Computed values

We ran DFT-LDA on perovskite CaTiO3 with 1 Nb for Ti and 1 N for O in 8 formula units (lowest arrangement found, stress-free, space group P1, pseudocubic axes a ≤ b ≤ c, single domain at 0 K and fixed strain) (remark: the same calculation in r2SCAN+rVV10 missed its lab check; functionals disagree on how polar it is; the cell is polar, so this may be a frozen ferroelectric's response; r2SCAN+rVV10 overestimates undoped CaTiO3's permittivity) and found that its ⟨ε$_{s}$⟩ is 191, its ε$_{a}$(0) is 142, its static permittivity in the b direction is 202 and its zero-frequency relative permittivity for E ∥ c is 229.